First-principles data

| Compound | Space group | Theory | Absorption of a small sphere in water (400 to 700 nm) [μm²/μm³] | Absorption of a small sphere in water (700 to 1350 nm) [μm²/μm³] |
|---|---|---|---|---|
| intermetallic Cu$_5$Al | C2/m | DFT (r2SCAN) | 28 | 0.83 |
| intermetallic LuNiGa$_2$ | Cmcm | DFT (r2SCAN) | 16 | 5.2 |
| intermetallic La$_2$Ir$_7$Al$_{12}$ | P$\bar{6}$ | DFT (r2SCAN) | 13 | 4.1 |
| intermetallic TaMoRh$_6$ | P4/mmm | DFT (r2SCAN) | 6.6 | 2.3 |
| La2Ir4Ga3Ge | P-4m2 | DFT (r2SCAN) | 15 | 4.8 |
| hafnium iridium boride (HfIr$_3$B$_4$) | P6$_3$/m | DFT (r2SCAN) | 8.2 | 4.4 |
| LaY3Al2 | Pmc21 | DFT (r2SCAN) | 18 | 5.1 |
| uranium iridium germanide (UIr$_2$Ge$_2$) | P4/nmm | DFT (r2SCAN) | 15 | 5.8 |